orthorhombic In3AsS2 (Immm), neutral interstitial H, 30-atom supercell | DFT (PBEsol) | density of states within about 0.4 eV of the Fermi level: 0.262 states/eV per atom
ZrNbO4F (P2221), Ta substituting for Zr, 1 in 4 | MACE-MPA-0 (machine-learned potential) | substitution energy: 2.07 eV
monoclinic SrGeF (C2/m) | TASK | calculated band gap: 1.03 eV
monoclinic In3Ga4P5As2 (Cm), neutral Ga antisite on the P site (site 2 of 5), supercell size: 42 atoms, reference: pure elements | SevenNet-0 (machine-learned potential) | formation energy: 1.20 eV
tetragonal IrRh3 (I4/mmm) | OFR2 | density of states within about 0.4 eV of the Fermi level: 1.219 states/eV per atom
monoclinic In4Al4P3As5 (Cm), neutral P antisite on the As site (site 2 of 5), 32-atom supercell | RS-DDH | calculated widest gap near the Fermi level: 1.472 eV | calculated gap between filled and empty levels: 1.472 eV
Ni8Au (I4/mmm), neutral Ni vacancy (next to 2 Au and 10 Ni), 27-atom cell | DFT (PBEsol) | mean outward shift of the defect site's first shell of neighbours: -0.022 Å | largest shift of a host atom: 0.125 Å
triclinic Pt2Pd13 (P-1), neutral vacant Pd site (site 1 of 7), 30-atom supercell | r2SCAN+rVV10 | density of states within about 0.4 eV of the Fermi level: 1.601 states/eV per atom
Ba2Pd4SnSb3 (P-4m2), neutral Ba vacancy, 30-atom cell | N12 | density of states within about 0.4 eV of the Fermi level: 0.558 states/eV per atom
orthorhombic Ba2VN3 (Cmce), substitutional Ge impurity at the N site (site 2 of 3), substitution level 1/12 | DFT (PBEsol) (remark: doubtful) | net spin moment of the cell: 0.124 μB | largest spin moment on one atom: 0.030 μB
YAuCuIn, film, in (110) orientation,, ca. 10 Å thick | rev-vdW-DF2 (remark: doubtful) | density of states within about 0.2 eV of the Fermi level: 0.538 states/eV per atom
Bi5Se8 (F-43m) | DFT (PBEsol) (remark: doubtful: the average over energy may be far from the value at the Fermi level itself, and can even change the other way) | density of states within about 0.4 eV of the Fermi level: 0.422 states/eV per atom
orthorhombic CuAg3TiTe4 (I222) | optB88-vdW (remark: doubtful) | mean electron effective mass: 2.27 m_e
tetragonal TiCo5Al4 (P4/mmm), neutral Al antisite on the Ti site, supercell size: 40 atoms, reference: pure elements | DFT (PBEsol) | formation energy: -0.61 eV
orthorhombic Ca5Zn2Sb (Fmmm), neutral vacant Ca site (14-fold site), supercell size: 32 atoms, reference: pure elements | hybrid DFT (HSE06) (remark: doubtful: it includes the strain energy of another functional's geometry) | formation energy: 0.73 eV
trigonal Nb2CuCS2 (P3m1), neutral S self-interstitial, supercell size: 24 atoms, reference: pure elements | r2SCAN+SOC | formation energy: 2.95 eV
tetragonal AlP (aluminum monophosphide) (P4_2/mnm), (001) surface, 11.7 Å slab | hybrid DFT (HSE06) | calculated smallest direct gap: 2.615 eV; vs expt.: bulk AlP (F-43m): smallest direct gap 3.6 eV (298 K, at zone centre)
CaLaTi2O6 (R32), neutral Ca-on-La antisite, 40-atom cell, from the pure elements | hybrid DFT (HSE06) (remark: doubtful: it includes the strain energy of another functional's geometry) | formation energy: 0.16 eV
B1 zinc monoxide | DFT (r2SCAN) | lattice constant a: 4.278 Å | density: 6.902 g/cm³ | mean distance to the nearest neighbour: 2.139 Å | shortest distance between two atoms: 2.139 Å; vs expt.: a = 4.28 Å (rock-salt (NaCl), metastable, retained after pressure release, energy-dispersive X-ray diffraction), density 6.91 g/cm³ (rock salt)
BaAgZn2 (R-3m), (11-20) surface, 4.5 Å film | r2SCAN+SOC | surface energy: 0.69 J/m2
trigonal Pt2In3 (P-3m1) | DFT-LDA | density of states within about 0.2 eV of the Fermi level: 0.251 states/eV per atom
monoclinic SrAu6Ga2 (C2/m), neutral vacant Au site (9-fold site), 36-atom supercell | hybrid DFT (HSE06) | density of states within about 0.4 eV of the Fermi level: 0.290 states/eV per atom
tetragonal Ta3NbV2C6 (P4mm), substitutional Hf impurity at the vanadium site (site 1 of 2), substitution level 1/8 | DFT (r2SCAN) | lattice constant a: 3.118 Å | lattice constant c: 13.16 Å | mean distance from the doped site to its 6 nearest neighbours: 2.241 Å | change in volume per atom: 1.259 %
ZrRu2Sn (P4/mmm), neutral Ru-on-Sn antisite, 32-atom cell, from the pure elements | DFT (PBEsol) | formation energy: 2.27 eV